unsupported 6-cation-layer HfO$_2$ (101) slab cleaved from the tetragonal P42/nmc phase, indexed on a 3.6 × 3.6 × 5.2 Å cell, bare, doped with 1 Ta for Hf and 1 N for O per 45 Å² cell, dopants in the outermost cation layer | PBEsol on r2SCAN+rVV10 geometries (remark: not checked against measurements; the doped film is only metastable) | solution energy (taking up monoclinic TaON and giving off monoclinic HfO2) 0.262 eV per Ta | doping-induced shift of the dopant-side vacuum level relative to the far-side vacuum level 0.06 eV